reaction Ru(hfac)* + O* → Ru* + CF3C(O)2CHC(CF3)O* on Ru(0001), hfac: hexafluoroacetylacetonate by rev-vdW-DF2 (remark: this method missed its lab check; the saddle is only one stage's, and another may be higher; a lower path, on which other bonds change too, may exist; the barrier may be far too high, as the path may not begin at the reactant's lowest pose; DFT didn't follow the whole path) -> activation barrier from the separately adsorbed reactants 2.36 eV
the reaction CH3CCH* + O* → CH3CC* + OH* on Mo(321) by optB88-vdW//rev-vdW-DF2 (remark: the same calculation in rev-vdW-DF2 missed its lab check) -> activation barrier from the separately adsorbed reactants 1.52 eV
the reaction CCHCH2CCCH2CH2CO* + O* → CCHCHCCCH2CH2CO* + OH* on Ir(211) by RPBE//rev-vdW-DF2 -> activation barrier from the separately adsorbed reactants 1.43 eV
protonation of adsorbed acac by HCOOH* to form Hacac* and HCOO* on Rh(211), Hacac: acetylacetone (enol), acac: acetylacetonate by r2SCAN+rVV10//rev-vdW-DF2 (remark: the same calculation in rev-vdW-DF2 missed its lab check; the saddle has no imaginary mode on a rigid slab; the barrier may be too low, as DFT didn't follow the whole path; the saddle is mainly another motion than the bond's breaking; the slab's lower magnetic state isn't used) -> activation barrier from the separately adsorbed reactants 0.10 eV